First-principles data

tetragonal GePdO2 in No. 123 | MACE-MPA-0 (machine-learned potential) | formation energy: -0.5 eV/atom
tetragonal gold arsenide AuAs3 in No. 123 | PET-OMat-S (machine-learned potential) | formation energy: 0.1 eV/atom
Ti3NiSi8 in Pm-3m | MACE-MPA-0 (machine-learned potential) | formation energy: -0.1 eV/atom
tetragonal Cs2CaH2Cl2 in No. 123 | PET-MAD-S 1.6+D3(BJ) (machine-learned potential) | formation energy: -1.5 eV/atom
trigonal SnZrS2Se2 in No. 156 | optB88-vdW | formation energy: -1.0 eV/atom
Cd5ZnS3Se3 in P3m1 | PET-OMat-S (machine-learned potential) | formation energy: -0.6 eV/atom
orthorhombic ordered PtGe0.25Si0.75 in No. 36 | GGA-PBEsol | formation energy: -0.7 eV/atom
monoclinic SiPSe3 in No. 14 | GGA-PBE | formation energy: 0.0 eV/atom
cubic silver telluride AgTe3 in No. 229 | LDA | formation energy: 0.0 eV/atom
monoclinic ordered MoS1.75Se0.25 in No. 6 | PET-OMAD-S+D3(BJ) (machine-learned potential) | formation energy: -1.0 eV/atom
monoclinic CdBeSSe in No. 8 | GGA-PBE | formation energy: -0.7 eV/atom
hexagonal Ni2CoPd intermetallic in No. 187 | SevenNet-0 (machine-learned potential) | formation energy: 0.1 eV/atom
MgZnGa4O8 in F-43m | GGA-PBEsol | formation energy: -2.0 eV/atom
monoclinic Co2Pt2GeSi3 in No. 6 | GGA-PBE (remark: doubtful: it includes the strain energy of another functional's geometry) | formation energy: -0.5 eV/atom
monoclinic zirconium titanium vanadium silicide ZrTiV4Si12 in No. 3 | r²SCAN | formation energy: -0.4 eV/atom
tetragonal lead tin titanium oxide Pb2SnTiO6 in No. 123 | GGA-PBE | formation energy: -1.8 eV/atom